DFT results

Compound & Symmetry & System & lab value & Theory & Remark & Electron band mass [m_e] \\
\hline
Th2N2BrCl & P21/m & +3% biaxial strain in the (001) plane, other dimensions held & - & DFT (PBEsol) & - & 0.74 \\
SnO$_2$ & P4$_2$/nmc, no. 137 & - & SnO2 (P42/mnm): electron mass = 0.3 m_e (density-of-states) & optB88-vdW & - & 0.14 \\
In$_2$Zn$_2$MgO$_6$ & R3m, no. 160 & +2.4% biaxial strain in the (0001) plane & - & TPSS & - & 0.19 \\
anti-K2NiF4-type Sr$_4$P$_2$O & - & +1.5% biaxial strain in the (001) plane & - & revPBE+D3(BJ) & - & 0.31 \\
HgCdMg$_2$Te$_4$ & Cm, no. 8 & +1% biaxial strain in the (010) plane & - & DFT (PBE) & - & 0.10 \\
AlGaPAs & Pmm2, no. 25 & -2.4% uniaxial strain along [010] & - & rSCAN & - & 0.35 \\
K2SeBr6 & Fm-3m & +2.25% biaxial strain in the (001) plane, other dimensions held & - & DFT (PBEsol) & - & 0.34 \\
GaInCu$_2$O$_4$ & P$\bar{3}$m1, no. 164 & - & - & AM05+U & - & 0.40 \\
TaScO$_4$ & P2$_1$, no. 4 & - & - & DFT (PBE) & - & 2.32 \\
Al$_2$O$_3$ & R3m, no. 160 & -3% biaxial strain in the (0001) plane, other dimensions held & - & DFT (PBE) & - & 0.39 \\
KBiTi2O6 & C2/m & on the lattice of KBiZr2O6 & - & r²SCAN+D3(BJ) & doubtful & 1.83 \\
matlockite (PbFCl) & P4/nmm & -1.5% biaxial strain in the (001) plane & - & GLLB-SC & - & 0.52 \\